Neutral interstitial N (Nᵢ) in Cr1 Cu1 Ni14 [#123] (32-atom cell, from the pure elements) was studied in r²SCAN+rVV10, where its defect formation energy equals 0.44 eV.

Within r2SCAN meta-GGA, a neutral La-on-Ag antisite (next to 6 Ag, 3 Ba, 4 Ca and 1 La) in BaCa2LaAg4 [R-3m] (32-atom cell) is found to have an average DOS within approximately ±0.4 eV of the Fermi level of 0.710 states/eV per atom.

Within DD-RSH-CAM, Na on the Sr site (Na_{Sr}) in strontium dialuminate (SrAl₄O₇) [#15] (1 in 4) is found to have a calculated HOMO-LUMO gap of 5.198 eV, a net magnetic moment of the simulation cell (spin only) of 1 Bohr magnetons and a maximum local spin moment of 0.754 Bohr magnetons.

The (100) facet of Co2 Sc2 Zn1 [#71] (11.8 Å film) was studied in r²SCAN+rVV10, where its average DOS within approximately ±0.2 eV of the Fermi level equals 0.697 states/eV per atom.

Within DFT (PBEsol), the (110) surface of TaPt2 [I4/mmm] (7.2 Å film) is found to have a surface energy per unit area of 2.02 J/m2.

Within r2SCAN meta-GGA, neutral interstitial S (Sᵢ) in Cd1 Hg2 S3 [#119] (30-atom cell, from the pure elements) is found to have a defect formation energy of 1.22 eV.

Within HSE06 hybrid DFT, a neutral Te interstitial in Sc8As3Te3Se [R-3m] (30-atom cell, from the pure elements) (remark: doubtful: it includes the strain energy of another functional's geometry) is found to have a defect formation energy of -3.57 eV.

Within DFT (PBEsol), a neutral Br monovacancy (V_{Br}) (site 2 of 3) in Br3 Cu1 Rb2 [#62] (48-atom cell, from the pure elements) (remark: doubtful: the cell, or its vacuum, may be too small for this result) is found to have a defect formation energy of 3.92 eV.

B2 Fe1 W2 [#127] was studied in optB88-vdW, where its average DOS within approximately ±0.4 eV of the Fermi level equals 0.529 states/eV per atom, its spin polarization near the Fermi level equals -30.43 % and its maximum local spin moment equals 1.530 Bohr magnetons.

A (010) film of AcLaS4 (about 8 Å thick (on the ordered crystal's own axes)) was studied in DFT (PBEsol), where its valence band maximum below the vacuum level equals 4.39 eV.

Cd on the Mg site (Cd_{Mg}) (7-fold site) in Ba2 Mg6 Sn3 [#157] (1 in 18) was studied in WC, where its average DOS within approximately ±0.4 eV of the Fermi level equals 0.355 states/eV per atom.

Within DFT (PBEsol), a neutral Cu monovacancy (V_{Cu}) (site 2 of 2) in Ag1 Al4 Cu3 Ti4 [#38] (36-atom cell) is found to have an average DOS within approximately ±0.4 eV of the Fermi level of 0.850 states/eV per atom, a spin polarization near the Fermi level of -2.84 %, a net magnetic moment of the simulation cell (spin only) of 10.97 Bohr magnetons and a maximum local spin moment of 0.933 Bohr magnetons.

Within r²SCAN+rVV10, 1T-TiTe2 [P-3m1] is found to have an average DOS within approximately ±0.4 eV of the Fermi level of 0.459 states/eV per atom.

A neutral P monovacancy (V_{P}) (site 1 of 2) in As1 Ga1 In1 P1 [#3] (24-atom cell) was studied in r2SCAN meta-GGA (remark: doubtful: the moment doesn't fit the electron count, so bands are partly filled on this k-mesh), where its net magnetic moment of the simulation cell (spin only) equals 0.667 Bohr magnetons and its maximum local spin moment equals 0.112 Bohr magnetons.

The (001) facet of Ag1 Au5 Pd6 [#10] (20.6 Å film) was studied in HSE06 hybrid DFT, where its average DOS within approximately ±0.2 eV of the Fermi level equals 0.363 states/eV per atom.

Hg on the Al site (Hg_{Al}) (site 1 of 2) in Al3 Pt12 W1 [#123] (1 in 6) was studied in r2SCAN meta-GGA, where its a-axis lattice constant equals 3.932 Å, its lattice parameter c equals 15.70 Å, its average of the 12 shortest interatomic distances from the doping site equals 2.826 Å and its lattice volume change on a per-atom basis equals 1.543 %.

Within r2SCAN meta-GGA, a neutral Nb monovacancy (V_{Nb}) (site 4 of 6) in Nb14 Pt1 Ru1 [#65] (32-atom cell) is found to have a mean outward relaxation of the nearest neighbours around the defect of 0.006 Å and a largest host-atom relaxation distance of 0.084 Å.

Within TPSS, a neutral S monovacancy (V_{S}) (next to 3 Hf, 3 S and 1 Zr) in Hf1 S6 Zr2 [#164] (36-atom cell, from the pure elements) (remark: doubtful: it includes the strain energy of another functional's geometry) is found to have a defect formation energy of -0.72 eV.

Ag on the In site (Ag_{In}) in Hf1 In1 Pd2 [#123] (under +1.6% of biaxial strain in the (001) plane (on the ordered crystal's own axes), 25% Ag) was studied in DFT (PBEsol), where its average DOS within approximately ±0.4 eV of the Fermi level equals 0.587 states/eV per atom.

Within HISS+SOC, the (11-20) facet of In1 Sc1 Se2 [#160] (3.8 Å film) is found to have a conduction band minimum below the vacuum level of 3.22 eV.

O1 Y3 [#182] was studied in rMGGAC, where its average DOS within approximately ±0.4 eV of the Fermi level equals 1.117 states/eV per atom.

Within r2SCAN meta-GGA, Ag6 Au1 In2 [#12] is found to have an E_form of -0.08 eV atom⁻¹.

Al3 Ir1 [#194] was studied in BLYP, where its average DOS within approximately ±0.4 eV of the Fermi level equals 0.232 states/eV per atom.

SrCuIn3 [I4mm] was studied in HSE06 hybrid DFT, where its average DOS within approximately ±0.4 eV of the Fermi level equals 0.346 states/eV per atom.